PBE+D3(BJ) run on BiSbSe₂Te (R3m, #160), +1.5% biaxial strain in the (0001) plane finished: lattice strain perpendicular to the (0001) planes = -1.696 %
r²SCAN run on Cu₂Ru₄Ta₃Ti₃ (P-3m1, #164), +2.4% biaxial strain in the (0001) plane finished: lattice strain perpendicular to the (0001) planes = -2.054 %